When Li on Mo's site in 3R-MoS2 [R3m] is calculated with HSE06, the distance from the Li atom to its nearest neighbour, S (charge -3) is 2.46 Å and the displacement of the Li atom from the lattice site (charge -3) is 0.02 Å.